Simulation summary

Within r2SCAN+rVV10, BiClO₂Sn [I4mm, no. 107] is found to have a ΔHf of -1.47 eV atom⁻¹. Within DFT (r2SCAN), a PdPt₇(110) slab [Fm3̄m, no. 225] is found to have a surface energy γ of 1.91 J m⁻². La5IrPb2 [Pbam] was studied in r2SCAN+rVV10, where its magnetic moment per atom equals 0.00 μ_B/atom. Within r2SCAN+rVV10, an In₂P₄SnZn(114) slab [I4̄, no. 82] is found to have a surface energy γ of 1.02 J m⁻². Within r2SCAN+rVV10, SbSc₃Te₃ [P2₁/m, no. 11] is found to have a calculated density of 5.29 g/cm³, a decomposition energy (negative if stable) of 39 meV per atom, a cohesion energy of 4.59 eV atom⁻¹ and a DOS(EF) of 0.08 per eV per atom. Ca₃MgSe₄ [Cmmm, no. 65] was studied in r2SCAN+rVV10, where its calculated energy band gap equals 2.60 eV. Within DFT (r2SCAN), SrLaMgTaO6 [P21] is found to have a calculated density of 6.91 g/cm³, a decomposition energy (negative if stable) of -16 meV per atom and a cohesion energy of 6.64 eV atom⁻¹. Within DFT (r2SCAN), MgRhSn₄ [I4/mcm, no. 140] is found to have a calculated energy band gap of 0.00 eV. GdBi3 [P63/mmc] was studied in r2SCAN+rVV10, where its calculated density equals 10.93 g/cm³, its decomposition energy (negative if stable) equals 138 meV per atom, its cohesion energy equals 3.39 eV atom⁻¹ and its DOS(EF) equals 0.54 per eV per atom. Within RPBE, the (111) surface of CePt3B [P4mm] is found to have a hydrogen adsorption energy calculated with the RPBE functional of -0.34 eV, a sulfur adsorption energy calculated with the RPBE functional of -1.375 eV and a RPBE adsorption energy of H relative to that of S of 1.04 eV. An Al substitutional on Ge (Al(Ge)) in Ag₂GeTe₄Zn [I4̄, no. 82] was studied in a hydrogen-like model (on r2SCAN+rVV10's band mass) (remark: a hydrogen-like estimate), where its acceptor charge transition level referenced to the VBM equals 0.03 eV and its energy separation between the deepest defect level and the nearest band edge equals 0.03 eV. Co28Al [I-43m] was studied in DFT (r2SCAN), where its maximum local magnetic moment equals 1.97 Bohr magnetons, its spontaneous magnetization equals 1.84 T, its modulus of the electron spin polarization P(EF) equals 56 % and its energy change from FM to the most stable non-FM ordering equals 127 meV per magnetic atom. AsBi₃Ga₄ [P4̄3m, no. 215] was studied in r2SCAN+rVV10, where its calculated energy band gap equals 0.00 eV. Within r2SCAN+rVV10, Y4In2N [I4/mmm] is found to have a calculated density of 5.66 g/cm³, a decomposition energy (negative if stable) of 101 meV per atom, a cohesion energy of 4.87 eV atom⁻¹ and a DOS(EF) of 0.46 per eV per atom. an Au₂NaSb₂(311̄) slab [C2/m, no. 12] was studied in r2SCAN+rVV10, where its surface energy γ equals 0.56 J m⁻². sodium tetratellurite [P1̄, no. 2] was studied in hybrid DFT (HSE06), where its calculated energy band gap equals 4.13 eV.